According to DFT (PBEsol), Mn2CoSn intermetallic (F-43m) (+2.4% uniaxial strain along [111]) (remark: doubtful; without LO-TO splitting) has a highest phonon wavenumber at q = 0 (without LO–TO splitting) of 246 cm^-1.
According to r2SCAN meta-GGA, GaHg2CuTe3S (Cm) (remark: without LO-TO splitting) has a highest phonon wavenumber at q = 0 (without LO–TO splitting) of 287 cm^-1.
At the PET-MAD-S 1.6 (machine-learned potential) level, Ag3AuSe2 (silver gold selenide) (R32) (+1% uniaxial strain along [11-20]) (remark: without LO-TO splitting) shows a highest phonon wavenumber at q = 0 (without LO–TO splitting) of 201 cm^-1.
At the HSE06 hybrid DFT level, Li5CuO4 (lithium copper oxide) (C2/m) (remark: without LO-TO splitting) shows a highest phonon wavenumber at q = 0 (without LO–TO splitting) of 652 cm^-1.